RPBE ΔSCF on r2SCAN+rVV10 geometries run on clean CoSi2(111) surface with Si–Co–Si trilayer termination, surface Co atom (bonded to 5 Si, and to O of the adsorbate; 0.5 Å below the adsorbate-free surface's top heavy atom) beside reacted RuO4 (split into O3Ru (on Co and Si) and O (on Co and Si)), adsorbed at an areal density of 0.91/nm² (remark: its lab check passed, but had no case like this; other products may be lower) finished: core-level Co 2p3/2 binding-energy shift (relative to the substrate's own line) = -0.37 eV
B2GP-PLYP-D3(BJ)//ωB97X-D3(BJ) run on gas-phase dissociative electron attachment e⁻ + Zr(NHtBu)(OMe)3 → Zr(OMe)3 + NHtBu⁻ (remark: not checked against measurements) finished: thermochemical threshold energy at 0 K = 3.35 eV